DFT results

Within r²SCAN, Ca2LuSbO6 (R-3) is found to have an electron effective mass for density of states calculations of 0.43 m_0, an effective conduction band density of states (300 K) of 7e+18 cm⁻³, an energy separation to the next conduction band of 1.54 eV, an effective mass (holes) of 2.0 m_0, a valence-band density-of-states effective mass of 4.4 m_0 and a VB effective density of states at 300 K of 2.3e+20 cm⁻³.